First-principles data

## barium vanadium sulfide [P63/mmc]
DFT-PBEsol results
net spin moment: 0.14 μ_B/atom

## Sn2VMn3O8 [C2/m]
PBE+U results
mean atomic volume: 13.1 Å^3/atom

## MoReSe4, sheet, -0.8% uniaxial strain in its plane, at right angles to a shortest lattice vector
DFT (LDA) results
WF: 4.57 eV

## Bi2SSeTe, two-dimensional crystal
PBE+SOC results
conduction-band effective mass: 0.09 m_e